Formula, Space group, System, Theory, Remark, ΔE_f(q = +1) with the Fermi energy at the VBM [eV]
Ba5Pt2O9, P321, "La on Ba's site, site 2d at 1/3 2/3 0.25, in the growth that favours it most", r2SCAN with HSE06 band edges, further charges may be stable, -1.33
rhombohedral ordered Mg₀.₅Hg₀.₅O, "R3̄m, No. 166", "substitutional Cl on the O site, in equilibrium with the phases into which the crystal would decompose", r2SCAN with HSE06 band edges, further charges may be stable, 0.55